Simulation summary

a single Ir adatom on Ir(111) with Ti in a quarter of its top layer / transition-state theory on PBEsol with r²SCAN+rVV10's prefactor (remark: not checked against measurements; the added element's arrangement is assumed) / per-path rate constant for hopping in the lowest-barrier direction at 25 °C 120000 s⁻¹ / per-path rate constant for hopping in the lowest-barrier direction at 100 °C 3.5e+06 s⁻¹ / per-path rate constant for hopping in the lowest-barrier direction at 250 °C 1.6e+08 s⁻¹ / per-path rate constant for hopping in the lowest-barrier direction at 400 °C 1.3e+09 s⁻¹
SiO2(101) (α-cristobalite, single SiOH: 4.9 nm⁻²), C atom (in C6H15HfO3; bonded to 3 H and C; one of 3 alike) of the adsorbed product of the step O-H* + Hf(OEt)4 → O-Hf(OEt)3* + EtOH, coverage 0.61 per nm² / HSE06 ΔSCF on r²SCAN+rVV10 geometries (remark: not checked against measurements; the product may have lower forms) / core-level C 1s binding-energy shift (relative to C bonded to 3 H and C in gaseous Hf(OEt)4) -0.36 eV
an isolated pair of neutral Xe atoms, lowest electronic state found, relative to the separate atoms / scalar-relativistic Hartree-Fock (remark: the same calculation in r2SCAN missed its lab check on noble gases' repulsion below 80 eV) / interaction energy at a separation of 0.8 Å 843.9 eV / interaction energy at a separation of 0.9 Å 551.6 eV / interaction energy at a separation of 1 Å 368.1 eV / interaction energy at a separation of 1.1 Å 253.7 eV / interaction energy at a separation of 1.2 Å 180.3 eV / interaction energy at a separation of 1.3 Å 131.2 eV
a 2-atom Mo cluster on Co(0001), lowest form found, unreacted with the surface / RPBE (remark: the same calculation in r2SCAN+rVV10 missed its lab check) / average adatom–adatom binding energy per atom of the cluster, isolated-adatom reference (positive = attractive) 0.50 eV / adatom detachment energy (one atom, final state an isolated adatom) 1.00 eV / energy per atom relative to the bulk metal 1.74 eV / average energy per atom needed to remove all atoms of the cluster from the surface to vacuum as free atoms 3.91 eV
TiN(111), with a full layer of F in the places of the next N, HfCl4 adsorbed, 0.93 nm² cell / transition-state theory on r²SCAN+rVV10 (remark: not checked against measurements) / E_a(molecular desorption, 250 °C) in the Arrhenius rate law 0.32 eV / log10 of the prefactor of molecular desorption in s⁻¹ at 250 °C 16.1 / log10 of the molecular desorption rate constant in s⁻¹ at 150 °C 12.3 / log10 of the molecular desorption rate constant in s⁻¹ at 250 °C 13.0
w-AlN, chromium interstitial, with the pure elements as reservoirs / rev-vdW-DF2 with HSE06 band edges (remark: a lower state may be missing; not checked against measurements) / defect formation energy E^f for a mid-gap Fermi level 6.49 eV / defect charge state q (E_F at midgap) 1 e
anatase (TiO2), substitutional yttrium impurity at the titanium site, charge +1, spin 1, about D2d symmetry, nucleus: O with 3 Ti at 1.92 to 1.99 Å, 2.68 Å from the atom with the most spin, mean of 8 alike / HSE06 (remark: a lower, rearranged state exists) / ¹⁷O HFC principal value A_ii (lowest in magnitude) -1.62 MHz / intermediate-magnitude principal value of the ¹⁷O hyperfine tensor -1.64 MHz / ¹⁷O A-tensor eigenvalue of largest magnitude -11.1 MHz / core correction A_1c to the ¹⁷O Fermi-contact hyperfine coupling 2.58 MHz
Si(001)-(2×1):H, reaction H* + H* → H2(g) (recombinative desorption; both atoms leave one Si atom) with both atoms from the first of two neighbouring top atoms that aren't dimerised (SiH-H and SiH-H), 2.36 nm² cell / ωB97M-V//r²SCAN+rVV10 (remark: not checked against measurements; includes a rearrangement after desorption) / ΔE_des of the gaseous product -0.15 eV
bare wurtzite ZnO(10-10), ordered monolayer of the thiol C12H26S (R-SH → RS* + H*, R = dodecyl, H* on a surface anion) / rev-vdW-DF2 (remark: not checked against measurements; a small difference, which magnifies errors) / energy change per molecule added on taking the packing density from 2.98 to 3.98 per nm² (negative if energy is released) -2.5 eV / energy change per molecule added on taking the packing density from 3.98 to 4.47 per nm² (negative if energy is released) -2.3 eV
AlCl3 + CH3 → AlCl2 + CH3Cl (abstraction, gas phase) / transition-state theory with Eckart tunneling on ωB97M-V//ωB97X-D3(BJ) / common logarithm of the limiting high-pressure reaction probability per collision at 100 °C -22.1 / common logarithm of the limiting high-pressure reaction probability per collision at 200 °C -18.2 / common logarithm of the limiting high-pressure reaction probability per collision at 300 °C -15.6 / common logarithm of the limiting high-pressure reaction probability per collision at 400 °C -13.8
monoclinic (P21/c) Hf0.5Zr0.5O2 with Er on 18.8% of the cation sites and compensating vacancies on 4.69% of the O sites, stress-free, one quasi-random Hf13Zr13Er6O61 cell / r2SCAN (remark: not checked against measurements; the polar phase is strongly distorted; a more distorted form of the stress-free polar phase is lower) / relative energy (polar Pca2_1 phase = 0) -26.4 meV per formula unit
Br-adatom-covered TiSi(210) (Si-terminated, axes b < c < a), 0.97 nm² cell / r²SCAN+rVV10//rev-vdW-DF2 (remark: not checked against measurements) / mean reaction energy per adsorbate for forming the adlayer from Br2(g), at 1.0 nm⁻² -2.11 eV / mean reaction energy per adsorbate for forming the adlayer from Br2(g), at 2.1 nm⁻² -2.11 eV / mean reaction energy per adsorbate for forming the adlayer from Br2(g), at 4.1 nm⁻² -2.06 eV / mean reaction energy per adsorbate for forming the adlayer from Br2(g), at 6.2 nm⁻² -1.97 eV / mean reaction energy per adsorbate for forming the adlayer from Br2(g), at 7.2 nm⁻² -1.91 eV / mean reaction energy per adsorbate for forming the adlayer from Br2(g), at 8.2 nm⁻² -1.76 eV
reaction Ni(iPr-dad)2* → Ni(iPr-dad)* + iPr-dad* on Ni-terminated δ-Ni2Si(100) (axes b < a < c), iPr-dad: 1,4-diisopropyl-1,4-diazabutadiene / rev-vdW-DF2 / transition-state Ni–N bond length for the bond being broken 2.58 Å / modulus of the imaginary harmonic frequency of the transition structure on a rigid slab 76 cm⁻¹ / Bader charge on the adsorbate in the transition state (net) -0.22 e / zero-point energy correction to the forward activation energy 0.02 eV
homogeneous gas-phase protolytic reaction between NbBr5 and HCOOH producing Nb(HCOO)Br4 and HBr / r²SCAN-D4//ωB97X-D3(BJ) (remark: the same calculation in ωB97M-V missed its lab check on activation energies) / enthalpy barrier at 298 K with respect to the free reactants on the singlet potential energy surface 6.1 kJ mol⁻¹
O vacancy next to 2 substitutional N on 2 neighboring O sites, near the interface of amorphous Al2O3 on amorphous InGaZnO4, 6.4 Å into the amorphous InGaZnO4 from interface 1 / HISS (remark: one site in one model; shallow levels aren't counted; includes a wider rearrangement of the stack) / stable charge state at the VBM of amorphous InGaZnO4 4 e / stable charge state at the CBM of amorphous InGaZnO4 0.00 e
elementary step SiH3N(CH3)2* + * → SiH2N(CH3)2* + H* on Mo(110) / rev-vdW-DF2 (remark: not checked against measurements) / ΔE_rxn (species adsorbed separately) -0.31 eV